Simulation summary

r²SCAN+rVV10 predicts that HgEuGeSe4 [Ama2, #40] has a n(Eu 5d) per atom summed over filled states of 1.3, a n(Eu 4f) per atom summed over filled states of 6.9, an occupied Eu 4f band center relative to the valence band maximum of -0.07 eV, a n(Hg 5d) per atom summed over filled states of 9.9, an occupied Hg 5d band center relative to the valence band maximum of -7.67 eV and a n(Ge 4s) per atom summed over filled states of 1.3.
r2SCAN predicts that Pt6RhTi [P4/mmm, #123] has a n(Ti 3d) per atom summed over filled states of 2.7, a centre of gravity of the occupied Ti 3d states with respect to the Fermi energy of -2.94 eV, a n(Rh 4d) per atom summed over filled states of 8.2, a centre of gravity of the occupied Rh 4d states with respect to the Fermi energy of -2.36 eV, a n(Pt 5d) per atom summed over filled states of 8.9 and a centre of gravity of the occupied Pt 5d states with respect to the Fermi energy of -3.70 eV.
r²SCAN+rVV10 predicts that C5H5N5O [P21/c] has a n(N 2p) per atom summed over filled states of 3.5 and an occupied N 2p band center relative to the valence band maximum of -5.32 eV.
r2SCAN gives PmNaS2 [R-3m, #166] a n(Pm 5d) per atom summed over filled states of 1.8, a n(S 3p) per atom summed over filled states of 4.9 and an occupied S 3p band center relative to the valence band maximum of -1.34 eV.
r2SCAN gives ZnAg4Y [C2/m, #12] a n(Y 4d) per atom summed over filled states of 2.3, a centre of gravity of the occupied Y 4d states with respect to the Fermi energy of -2.24 eV, a n(Ag 4d) per atom summed over filled states of 9.8, a centre of gravity of the occupied Ag 4d states with respect to the Fermi energy of -5.07 eV, a n(Zn 3d) per atom summed over filled states of 10 and a centre of gravity of the occupied Zn 3d states with respect to the Fermi energy of -7.72 eV.
r²SCAN+rVV10 gives C11H11Cl4N3OPd [P-1] a n(Pd 4d) per atom summed over filled states of 8.8, an occupied Pd 4d band center relative to the valence band maximum of -1.42 eV, a n(C 2p) per atom summed over filled states of 2.5, an occupied C 2p band center relative to the valence band maximum of -5.66 eV, a n(O 2p) per atom summed over filled states of 4.6 and an occupied O 2p band center relative to the valence band maximum of -3.70 eV.
r2SCAN gives Ac2O2S [P-3m1, #164] a n(Ac 6d) per atom summed over filled states of 1.2, an occupied Ac 6d band center relative to the valence band maximum of -1.79 eV, a n(Ac 5f) per atom summed over filled states of 0.4, an occupied Ac 5f band center relative to the valence band maximum of -1.26 eV, a n(O 2p) per atom summed over filled states of 4.7 and an occupied O 2p band center relative to the valence band maximum of -1.55 eV.
r2SCAN gives TlRbAs2O6 [C2/c, #15] a n(Rb 4p) per atom summed over filled states of 6.0, an occupied Rb 4p band center relative to the valence band maximum of -8.67 eV, a n(Tl 6s) per atom summed over filled states of 1.8, an occupied Tl 6s band center relative to the valence band maximum of -2.38 eV, a n(Tl 6p) per atom summed over filled states of 0.5 and an occupied Tl 6p band center relative to the valence band maximum of -3.27 eV.